crystal  space group  system  functional  remark  result
tetragonal Pb2SeS  P4/mmm  Cl substituting for Se, +0.75% (001) epitaxial strain, dopant fraction 1/8  DFT (PBEsol)  -  computed gap between filled and empty levels 0.000 eV
monoclinic Al3Sc3SiN5  Cm  pair in the far arrangement  hybrid DFT (HSE06)  -  computed gap between filled and empty levels 0.000 eV
orthorhombic MnCaSrSe3  Cmcm  neutral vacancy on the Se sublattice (6-fold site), 36 atoms per supercell  DFT (PBEsol)  not the ground state  computed gap between filled and empty levels 0.174 eV
Cd7ZnS8  Imm2  neutral Cd vacancy (site 4 of 4), 32-atom cell  PBEsol+U  -  computed gap between filled and empty levels 0.000 eV
triclinic Mo3S3Se2Te  P1  neutral vacancy on the Mo sublattice (next to 2 S, 2 Se and 2 Te), 36 atoms per supercell  HISS  -  computed gap between filled and empty levels 0.524 eV; net spin moment of the cell 2 μB; largest spin moment on one atom 0.507 μB
monoclinic Bi6O3GeS5  Cm  pair in the far arrangement  BEEF-vdW  -  computed gap between filled and empty levels 0.000 eV
Ba3MgTa2O9  P-3m1  Mo substituting for Ta, 1 in 6  DD-RSH-CAM  -  computed gap between filled and empty levels 3.353 eV; net spin moment of the cell 1 μB
In6AlAs4Sb3  R3m  neutral In vacancy (site 1 of 6), 42-atom cell  r²SCAN+D3(BJ)-ATM  doubtful: the moment doesn't fit the electron count, so bands are partly filled on this k-mesh  computed gap between filled and empty levels 0.000 eV
orthorhombic SnSr2O4  Cmce  Ir substituting for Sn, on 1 of 4 sublattice sites  rev-vdW-DF2  -  computed gap between filled and empty levels 0.000 eV
monoclinic MgB2F8  C2/m  neutral vacancy on the B sublattice, 33 atoms per supercell  RS-DDH  -  computed gap between filled and empty levels 7.568 eV; net spin moment of the cell 1 μB; largest spin moment on one atom 0.522 μB
monoclinic CoBa2Si2O7  C2/c  -  AM05  -  computed gap between filled and empty levels 0.410 eV
2H-CuAlO2  P63/mmc  Ga substituting for Cu, 1 in 8  hybrid DFT (HSE06)  -  computed gap between filled and empty levels 0.658 eV
tetragonal TiZn2O4  -  Fe substituting for Ti, on 1 of 4 sublattice sites  GAM  -  computed gap between filled and empty levels 0.029 eV
Li2CdGeS4  Pmn21  neutral Li-on-Ge antisite, 32-atom cell  DFT (PBEsol)  -  computed gap between filled and empty levels 0.136 eV
tetragonal WCaO4  I41/amd  F substituting for O, on 1 of 24 sublattice sites  r²SCAN0  -  computed gap between filled and empty levels 3.596 eV; net spin moment of the cell 1 μB
orthorhombic Ga7As6Sb  Imm2  neutral Ga on the As site (site 3 of 3), 28 atoms per supercell  SCAN+rVV10  -  computed gap between filled and empty levels 0.000 eV